Sr4Zn3F14 (space group P-62m), (10-10) surface, ending in Zn over 2 F, from the bulk band edges / HSE06 / valence band maximum below the vacuum level 8.8 eV
lanthanum copper oxyselenide (space group P4/nmm) / r²SCAN / d_NN(La–O) 2.38 Å / d_NN(Cu–Se) 2.51 Å
Al2CS (space group I-42d), Co dopant on an Al site (CoAl) / r2SCAN with HSE06 band edges / ε(2+/1+) − E_v 0.23 eV / E_c − ε(2+/1+) 2.29 eV / ε(1+/0) − E_v 0.76 eV / E_c − ε(1+/0) 1.76 eV / ε(0/1-) − E_v 1.75 eV / E_c − ε(0/1-) 0.77 eV
wurtzite aluminum nitride (space group P63mc), defect pair of a C dopant on a N site and a B dopant on an Al site (CN–BAl) / HSE06 (remark: B_Al–C_N(+5) has rearranged away from the named sites; B_Al–C_N(+5) may not be converged; shallow levels aren't counted) / most positive stable charge state 5 e
SiSeS (space group C2/m), F dopant on a S site (FS) / HSE06 / ε(1+/0) − E_v 1.23 eV / E_c − ε(1+/0) 1.91 eV / ε(0/1-) − E_v 2.13 eV / E_c − ε(0/1-) 1.01 eV
AlNb0.5Ta0.5O4 (space group C2/m), random alloy / r²SCAN / alloy mixing energy E_mix 0.3 meV/atom / regular-solution interaction parameter 0.007 eV per shared site / ρ_calc 5.37 g/cm^3 / excess volume relative to Vegard's law 0.0 %
YV0.25Cr0.75O3 (space group Pnma), random solid solution / HSE06 / theoretical VBM–CBM gap 3.0 eV
iron trigallide(111) (space group P42/mnm), top layer a half-occupied layer of Ga, then Ga, from the bulk band edges / r²SCAN / valence band maximum below the vacuum level 4.7 eV
strontium stannate (space group Cmcm), hole self-trapping / r²SCAN / polaron stabilization energy 0.78 eV / trap level above the valence band edge 1.86 eV / lattice distortion energy 1.08 eV / hopping barrier 0.19 eV
Y2Mo4O15 (space group P21/c), O-site vacancy (VO), site multiplicity 4, Wyckoff letter e, coordinates 0.28 0.65 0.08 / r2SCAN with HSE06 band edges (remark: further charges may be stable) / ε(2+/1+) − E_v 2.85 eV / E_c − ε(2+/1+) 1.95 eV
EuRh2 (space group Fd-3m), (311) surface, ending in half a plane of Rh over Eu / r²SCAN / Δz of surface Rh (positive away from the slab center) -0.30 Å
KRh2P2(101) (space group I4/mmm), top layer P, then Rh / r²SCAN / Δz of surface P (positive away from the slab center) 0.07 Å
BaFe4O7(10-10) (space group P63/m), top layer BaFe2O4, then Fe4O6 / r2SCAN+U / local moment on the iron atoms nearest the surface 3.60 μ_B
BaV2F12(001) (space group C2), top layer F, then F and F / r2SCAN+rVV10 / theoretical electronic band gap of the surface 3.49 eV
Nb(S2)(P2S6) (space group Cmce), (001) facet, top layer S, then 2 S, from the bulk band edges / r2SCAN+rVV10 / valence band maximum below the vacuum level 5.6 eV
rutile zinc fluoride(110) (space group P42/mnm), top layer F, then Zn2F2, from the bulk band edges / r²SCAN / electron affinity 4.7 eV
Cu2CdSiSeS3 (space group Cm), N dopant on a S site (NS), Wyckoff site 2a, (x, y, z) = (0.89, 0, 0.74), atomic chemical potentials minimizing the defect formation energy / r2SCAN with HSE06 band edges (remark: further charges may be stable) / formation energy with the Fermi level at midgap 2.60 eV
As2Te3O11(010) (space group P-1), top layer O (out of AsTeO), then O, O, AsTe (out of AsTeO) and O / r2SCAN+rVV10 / Δz of surface O (positive away from the slab center) -0.74 Å
Ba2Sr3As4 (space group P21/c), S dopant on an As site (SAs), 4e site, x = 0.4, y = 0.53, z = 0.68, in the growth limit that most favours the defect / r2SCAN+rVV10 with HSE06 band edges (remark: further charges may be stable) / formation energy with the Fermi level at midgap 0.35 eV
ThRhGa (space group P-62m), dilute Al dopant / r²SCAN (remark: it replaces Ga) / dissolution energy at saturation -0.02 eV / misfit volume ΔV 0.7 Å³ per solute atom
Mo4CrSi3 (space group I4/mcm), (110) surface, ending in half a plane of Si over 2 Mo / r²SCAN / E_surf 2.5 J m⁻²
La2ScRhO6(001) (space group P21/c), top layer a half-occupied layer of La2O2, then 2 O, from the bulk band edges / r²SCAN / electron affinity 1.1 eV
Sb2S3 (space group P21/m), (21-1) surface, ending in Sb2S3 over Sb2S3, from the bulk band edges / HSE06 / valence band maximum below the vacuum level 5.4 eV
beta-InSe (space group P63/mmc), Cl on Se's site / HSE06 / ε(1+/0) − E_v 1.18 eV / E_c − ε(1+/0) 0.02 eV